When CdZnTe2 (Pmn21) (-1% biaxial strain in the (001) plane) is calculated with DFT (PBE), the E_strained − E_unstrained is 1.828 meV atom⁻¹ and the mean biaxial stress (tension positive) is -0.825 GPa.

We ran PBE+U on trigonal Co2MnO10Zn7 (P3m1) and found that its ΔHf is -1.69 eV per atom.

When a sheet of PtS6TiZr (biaxial strain ε∥ = +0.75%) is calculated with hybrid DFT (HSE06), the VBM depth below vacuum is 6.83 eV.

When trigonal HfS4Sn (P-3m1) (in the HfSnSe4 lattice) is calculated with optB88-vdW, the isotropic shear modulus μ (Hill approximation) is 14.09 GPa, the Hill-averaged Young's modulus is 31.37 GPa, the second-order elastic constant C11 is 90.92 GPa, the second-order elastic constant C12 is 12.89 GPa and the second-order elastic constant C13 is -1.13 GPa.